rhombohedral ZrCu3NiGa (space group R3m, #160)
functional: PBEsol
remark: doubtful: the cell and its end members may not have kept one structure
excess enthalpy over a mechanical mixture of F-43m ZrNi4Ga and F-43m ZrCu4Ga: -40.96 meV atom⁻¹

ZrCu2Ni2Ga (space group Imm2)
functional: LDA
remark: doubtful: it includes the strain energy of another functional's geometry
excess enthalpy over a mechanical mixture of F-43m ZrNi4Ga and F-43m ZrCu4Ga: -18.08 meV atom⁻¹